Task: estimate the rev-vdW-DF2 result for Cl₂Mg₂Te (P-3m1, #164).
Answer: electron band mass 0.39 m₀

Task: estimate the hybrid DFT (HSE06) result for Ca3La3As2PS3 (Cm) (on the lattice of Ca3Y3As2PS3) (remark: doubtful).
Answer: electron band mass 0.28 m₀

Q: What does hybrid DFT (HSE06) give for ordered Hg₀.₄Zn₀.₆S₀.₄Se₀.₆ (Imm2, #44)?
A: The electron band mass is 0.11 m₀.

Task: estimate the DFT (r2SCAN) result for Ag₂Cl₆NaSc (R3, #146) (at 3 GPa) (remark: doubtful).
Answer: electron band mass 2.88 m₀